DFT results

formula & symmetry & system & functional & remark & result \\
\hline
TbHSe & P-6m2 & - & DFT-r2SCAN & 4f moments left out & net magnetic moment μ 0.00 Bohr magnetons per atom \\
MnAu6Al2 & C2/m & - & DFT-r2SCAN & - & elastic shear modulus 32 GPa; Young modulus 88 GPa \\
EuIn30SnAs32 & P-43m & - & r²SCAN+rVV10 & the magnetic order is undecided & net magnetic moment μ 0.11 Bohr magnetons per atom \\
Mg11Hg4SiTe16 & I-42m & - & HSEsol & - & average volume per atom 33.4 Å³ per atom \\
Ba20OTe19 (001) surface & P-1 & - & the study of adsorption in HSE06+D4 (starting from r²SCAN+rVV10's structures) & at this coverage & H* adsorption energy ΔE_ads (hybrid DFT, HSE06+D4) -0.01 eV \\
Ba3Ge4 & Cmcm & - & DFT-r2SCAN & - & crystallographic density Dx 5.07 g cm⁻³; energy above the lowest-energy combination of other phases 42 meV per atom; E_coh 3.73 eV/atom; total density of states (TDOS) at EF 0.14 per eV per atom \\
Cu4TiS4 & P-43m & - & DFT-HSE06 & - & calculated minimum direct band gap 2.60 eV \\
Li3SrCaPN4 & P2_1 & - & r²SCAN+U ΔSCF, scaled to measurement & - & estimated lowest 4f→5d absorption energy of Ce³⁺ 1.77 eV \\
La2InGe2 (211) surface & P4/mbm & - & r²SCAN+rVV10 & - & work function 3.45 eV \\
Cs5SbO5 & Pna2_1 & treated as non-magnetic & DFT-r2SCAN & - & average volume per atom 27.2 Å³ per atom \\
Pd7IrS8 & P-4 & (100) surface, slab: large & DFT-r2SCAN & - & hydrogen adsorption energy calculated with the r²SCAN functional -0.49 eV; sulfur adsorption energy calculated with the r²SCAN functional 0.06 eV; E_ads(H) − E_ads(S) (r2SCAN) -0.55 eV \\
Lu4Ta12O35S & Cm & - & r²SCANh & - & average volume per atom 12.3 Å³ per atom \\
Y2AgGaO5 & P31m & - & DFT-r2SCAN & - & elastic shear modulus 38 GPa; Young modulus 104 GPa \\
Hf3GeO8 & I-42m & - & DFT-HSE06 & - & calculated minimum direct band gap 6.57 eV; calculated band gap with SOC 6.36 eV; crystallographic density Dx 9.44 g cm⁻³; energy above the lowest-energy combination of other phases 16 meV per atom \\
HgZn2Be2Te5 & I-4m2 & interstitial H atom & r²SCAN+rVV10, against HSE06's band edges & - & defect donor level below the conduction band edge 1.39 eV; acceptor level above the VBM 0.60 eV; ionisation energy of the defect's deepest level with respect to the closer band edge 0.60 eV; E_f(H_i⁺, EF = E_VBM) 1.21 eV \\
SrPbTe2 & P-3m1 & (01-14) surface & r²SCAN+rVV10 & - & γ_surf 0.37 J/m² \\